DFT results

## Sn₃S₂Se₄ (C2/m, #12)
r2SCAN+D3(BJ)-ATM results
volume: 25.5 Å³/atom

## CoRu (Pm3̄m, #221)
PBE results
remark: without LO-TO splitting
top optical phonon: 207 cm-1

## Mn₂AlBi₃ (P6̄m2, #187), under 9 GPa pressure
PBE results
net moment: 0.87 μB/atom

## Al₂TeSe (R3m, #160)
rSCAN results
mean electron mass: 0.39 m_e

## Cu₂MgSnS₄ (P3̄m1, #164), under 2 GPa pressure
PBE results
lattice constant a: 3.822 Å
lattice constant c: 14.02 Å
density: 3.729 g/cm³
mean distance to the nearest neighbour: 2.230 Å
shortest distance from Sn to its first shell of neighbours: 2.653 Å
longest distance from Sn to its first shell of neighbours: 2.653 Å

## InGa₂SbBi₂ (P3m1, #156), under biaxial strain of +1.5% in the (0001) plane, other dimensions fixed
r2SCAN+D3(BJ) results
calculated band gap: 0.00 eV

## Ca₃Au₃SbPAs (P6̄, #174)
MACE-MPA-0 (machine-learned potential) results
volume: 22.4 Å³/atom

## PbZnTe₂ (P4̄m2, #115)
PBEsol+U results
remark: doubtful: the gap is so narrow that the bands may be inverted
mean electron mass: 0.23 m_e